Formula; Symmetry; Functional; Result
Ba4Pd3Ge; Pmm2; DFT (r2SCAN); bulk modulus 30 GPa
Ag₇S₂F₂; C2/m, no. 12; DFT (r2SCAN); "unscreened plasma energy of free electrons 2.26 eV; least unscreened plasma energy over polarisations 1.06 eV; interband onset 0.88 eV; sunlight absorbed by an opaque piece 71 %; daylight through a 10 nm film 57 %; width of hyperbolic range 0.65 eV"
TiPt₂Zn; Pmmn, no. 59; DFT (r2SCAN); "elastic constant (C44) 60.5 GPa; elastic constant (C55) 48.8 GPa; elastic constant (C66) 56.8 GPa"
Sc₄Ru₂CuGa; R3̄m, no. 166; DFT (r2SCAN); "interband ε2 (3 eV) 11; interband ε2 (5 eV) 11"